Computed values

AsRbSe2Sr3 (P4/mmm, No. 123), Te-on-As substitution, substitution level 1/4 / MACE-MPA-0 (machine-learned potential) / energy of substitution -1.55 eV
C3N6Na5 (Im-3m, No. 229), H-on-C substitution, substitution level 1/6 / MACE-MPA-0 (machine-learned potential) / energy of substitution 6.83 eV
hexagonal CW (P-6m2, No. 187), F-on-C substitution, doped at 1 in 18, biaxially strained by -1.5% in the (0001) plane / DFT-PBEsol / energy of substitution 1.45 eV
KO3Pd2 (R-3m, No. 166), Sr-on-K substitution, substitution level 1/8 / MACE-MPA-0 (machine-learned potential) / energy of substitution -1.97 eV
BiHg2K2Sb (P-6m2, No. 187), In-on-Hg substitution (next to 3 Sb), substitution level 1/8 / PET-OMat-S (machine-learned potential) / energy of substitution 0.22 eV
GeSi2 (P-3m1, No. 164), P-on-Ge substitution, +1% biaxial strain in the (0001) plane (cubic {111}), 1 in 8 substituted / DFT (r2SCAN) (remark: doubtful: it includes the strain energy of another functional's geometry) / energy of substitution 0.50 eV
CuMnSb (I-4m2, No. 119), Ge-on-Sb substitution, substitution level 1/8 / MACE-MPA-0 (machine-learned potential) / energy of substitution 0.09 eV
BrLiO4, Se-on-Br substitution in a sheet, substitution level 1/4 / DFT-PBEsol (remark: doubtful) / energy of substitution -2.42 eV
willemite-II N4Si3 (I-43d, No. 220), Ge-on-Si substitution, substitution level 1/12 / DFT-PBE (remark: doubtful: it includes the strain energy of another functional's geometry) / energy of substitution 2.41 eV
CGe5Si4Sn2 (P1, No. 1), In-on-Sn substitution (site 1 of 2), substitution level 1/4 / WC (remark: doubtful: it includes the strain energy of another functional's geometry) / energy of substitution 0.08 eV
marcasite-type As2Ru, Mn-on-Ru substitution, substitution level 1/8 / DFT-PBE (remark: doubtful: it includes the strain energy of another functional's geometry) / energy of substitution 0.68 eV
AuBr (Fddd), Te substituting for Br, under +2% of biaxial strain in the (110) plane, 1 in 16 / DFT-PBE / energy of substitution 0.88 eV
Hf2ZrTiO8 (I-4), Si substituting for Ti, 1 in 4 / PET-OMat-S (machine-learned potential) / energy of substitution 1.00 eV
S6Sn2Ti (C2/m, No. 12), Bi-on-Sn substitution, substitution level 1/6 / DFT (LDA) / energy of substitution 0.98 eV
GeSi (P3m1, No. 156), Sb-on-Si substitution, substitution level 1/18 / rSCAN (remark: doubtful: it includes the strain energy of another functional's geometry) / energy of substitution 0.95 eV
Cl3K2Rb (I4/mmm, No. 139), S-on-Cl substitution (next to 2 K and 4 Rb), substitution level 1/15 / DFT (LDA) (remark: doubtful: it includes the strain energy of another functional's geometry) / energy of substitution 3.72 eV
stannite Cu2CdSnSe4 (I-42m), In substituting for Sn, 1 in 4 / MACE-MPA-0 (machine-learned potential) / energy of substitution -0.35 eV
Ga3InS2Se2 (P3m1, No. 156), As-on-Se substitution (site 1 of 2), substitution level 1/8 / PBE+D3(BJ) / energy of substitution 1.52 eV
CdN2Si (R3m, No. 160), O-on-N substitution (4-fold site), substitution level 1/14 / DFT (LDA) (remark: doubtful: it includes the strain energy of another functional's geometry) / energy of substitution -3.09 eV
Al5Co4Ti3 (Pm, No. 6), Hf-on-Ti substitution (site 3 of 3), substitution level 1/6 / DFT (r2SCAN) (remark: doubtful: it includes the strain energy of another functional's geometry) / energy of substitution 0.24 eV
P2SrZn2 (P-3m1, No. 164), Cu-on-Zn substitution, substitution level 1/12 / MACE-MPA-0 (machine-learned potential) / energy of substitution 0.54 eV
Al2GaInSb4 (P222, No. 16), Ti-on-Al substitution (6-fold site), substitution level 1/8 / DFT-PBEsol / energy of substitution 0.05 eV
NaCrSe2 (R-3m), Ca substituting for Na, 1 in 7 / DFT (r2SCAN) / energy of substitution -1.02 eV
Al3AsBiSb (P3m1, No. 156), Pb-on-Al substitution (next to 1 As and 3 Sb), substitution level 1/12 / PBEsol+D3(BJ) (remark: doubtful: it includes the strain energy of another functional's geometry) / energy of substitution 1.38 eV